DFT results

- Tb6Ni2Ga (Immm): DFT (r2SCAN) (remark: 4f moments left out) total magnetic moment per atom 0.00 μB per atom
- Y16C7AsS8 (P-1): hybrid DFT (HSE06) total magnetic moment per atom 0.00 μB per atom
- Bi14Mo5O36 (#5): hybrid DFT (HSE06) calculated VBM–CBM gap 3.64 eV
- Li2HfO3 (#65): hybrid DFT (HSE06) calculated minimum vertical gap between the valence and conduction bands 6.23 eV, calculated fundamental gap including spin–orbit effects 5.71 eV